Calculated properties

## Si(001)-(2×1):H surface (termination intact outside the sites involved), band of the Ge-Si stretch of SiH2 bonded to C and Ge (one mode per cell) at the reacting site after the step SiH3CH3(g) → SiH2CH3* + H* (at the two atoms of one dimer (bare Ge and bare Ge)), 2.4 nm² cell
DFT-PBEsol results
remark: not checked against measurements; the product may have lower forms
absolute IR intensity A per cell (E-field perpendicular to the surface): 0.0 km/mol

## amorphous SiO$_{2}$ surface carrying 4.1 × 10¹⁴ OH/cm², band of the O-H stretch of weakly hydrogen-bonded OH bonded to Si (one mode per cell) at the reacting site after the step O-H* + Si2Cl6 → O-Si(SiCl3)Cl2* + HCl (SiCl3 = trichlorosilyl), 1.5 nm² cell
r2SCAN+rVV10 results
remark: not checked against measurements; one small patch, and a learned potential made the glass; the product may have lower forms
absolute IR intensity A per cell (E-field perpendicular to the surface): 25 km/mol